Simulation summary

* α-cristobalite SiO2(101) with 4.9 single silanols per nm², C atom (in C2H2; bonded to H and C, and to Si of the surface) of reacted C2H2 (turned into C2H3O (with OH from the slab, on Si)), coverage 0.61 per nm²: r2SCAN+rVV10 (remark: other products may be lower) length of the C–H bond 1.09 Å, bonded C–C distance 1.34 Å, distance from adsorbate C to the bonded surface Si atom 1.83 Å, vertical position with respect to the top non-H surface atom prior to adsorption 0.1 Å